{"formula": "hydroxylated (101) surface of α-cristobalite SiO2, 4.9 OH nm⁻², all single silanols", "case": "reaction O-Ni(acac)* + H2S → O-Ni(SH)* + Hacac (co-reactant's ligand exchange; following O-H* + Ni(acac)2 → O-Ni(acac)* + Hacac; the grafted Ni is bonded to one O and one OH of the surface), 1.63 nm² cell", "xc": "transition-state theory on rev-vdW-DF2//r²SCAN+rVV10", "remark": "r2SCAN+rVV10 missed its lab check on barriers; the products lie above the transition state", "log10 of the surface reaction rate constant in s⁻¹, starting from the adsorbed state, at 400 °C": 11.3}
{"formula": "clean Si(001)-2×1", "case": "reaction SiHCl3(g) → SiCl3* + H* (dissociative adsorption) at facing atoms of two dimer rows (bare Si and bare Si), 2.36 nm² cell", "xc": "transition-state theory on rev-vdW-DF2//r²SCAN+rVV10", "remark": "r2SCAN+rVV10 missed its lab check on barriers; a bare dimer is flat rather than buckled in some state; a spin crossing wasn't calculated", "base-10 logarithm of the forward reaction rate constant (s⁻¹) from the adsorbed complex at 800 °C": 8.7, "base-10 logarithm of the forward reaction rate constant (s⁻¹) from the adsorbed complex at 1000 °C": 9.3}